Compound  Space group  Case  Theory  Remark  Result
WTi₂Se₆  P3̄1m  -  TM  -  theoretical bandgap energy 0.00 eV
Mn₂NiSn  P4/mmm  -  HSE06  without LO-TO splitting  ω_max(Γ) 227 cm^-1
Sc2Ir4SnGe  P4/nmm  -  PET-OMat-S (machine-learned potential)  -  average volume per atom 16.2 Å3/atom
MgTaAu₆  P4/mmm  -  PBEsol  -  lowest zone-centre optic mode frequency (negative when imaginary) 49.12 cm^-1
C₂H₆N₁₀O₂  P1̄  (001) in-plane biaxial strain of -2%  r²SCAN+D3(BJ)  doubtful  electron effective mass m* 4.02 m₀
Al₂B₅N₄As₃  Imm2  -  rev-vdW-DF2  -  formation enthalpy -0.27 eV/atom
Lu₃CAs  Cmcm  -  r²SCAN+SOC  -  average volume per atom 19.7 Å3/atom
C₄S₆  P2₁/c  -  MGGAC  doubtful  electron effective mass m* 1.60 m₀
KTlI2  R-3m  -  SevenNet-0 (machine-learned potential)  -  average volume per atom 46.3 Å3/atom
Ag₂GeS₃  Cmc2₁  (100) in-plane biaxial strain of +2.4%  LDA  -  electron effective mass m* 0.11 m₀
Sc₄SiTe₃  Pm3̄m  -  GAM  -  bulk modulus B0 60 GPa
FePd₂Cu  I4/mmm  90° spin spiral  WC  -  net magnetic moment μ 0.00 μB/atom